Calculated properties

* RbBe2F5 in C2: DFT-r2SCAN calculated band gap 8.2 eV